Q: What does r2SCAN give for orthorhombic GaVTa in Imma (+1% isotropic strain within the (100) plane)?
A: The density of states within about 0.2 eV of the Fermi level is 0.687 states/eV per atom, the energy relative to the unstrained cell is 3.204 meV/atom and the mean in-plane stress, positive in tension is 3.366 GPa.